Calculated properties

formula & space group & method & remark & result \\
\hline
monoclinic CsTlNiBr$_{4}$ & P2$_{1}$/m, monoclinic & r2SCAN+U+rVV10 shifted to the HSE06 gap & - & refractive index at 589 nm (along b) 1.96; refractive index at 589 nm (at 34° from a) 1.97; refractive index at 589 nm (at 46° from c) 2.04 \\
tetragonal SrRhCuSi$_{2}$ & I$\bar{4}$m2, tetragonal & r2SCAN & - & mean Bader basin volume (Sr) 17.0 Å³; mean Bader basin volume (Rh) 20.9 Å³; mean Bader basin volume (Cu) 14.6 Å³; mean Bader basin volume (Si) 17.8 Å³ \\
Mn3Ru & Cmcm & r2SCAN & metallic, and in good metals electrons carry most of the heat & bulk over shear modulus 2.11; longitudinal sound speed 5.08 km/s; transverse sound speed 2.74 km/s; mean sound speed 3.06 km/s; Debye temperature 379 K; minimum lattice thermal conductivity 1.0 W/(m K) \\
C13H14F2N6O2 & P-1 & r2SCAN+rVV10 & - & formation energy -0.24 eV/atom \\
Ba2V2O7 & P-1 & r2SCAN & - & hole mass (at 39° from the normal to the ac plane) 2.6 m_e; hole mass (at 19° from the normal to the bc plane) 9.1 m_e; hole mass (at 44° from c) 28 m_e \\
tetragonal Zr$_{6}$CoNi & I4/mmm, tetragonal & r2SCAN & - & mean Bader charge (Zr) 0.52 e; mean Bader charge (Co) -1.38 e; mean Bader charge (Ni) -1.46 e \\
tetragonal NbW$_{2}$ & I4/mmm, tetragonal & r2SCAN & - & width of hyperbolic range 0.00 eV; mean interband ε2 from 800 to 2500 nm 41 \\
cubic TiFeCoGe & F$\bar{4}$3m, cubic & r2SCAN & - & nearest neighbours (Fe–Ge) 2.51 Å; nearest neighbours (Ti–Co) 2.51 Å; nearest neighbours (Ti–Fe) 2.51 Å \\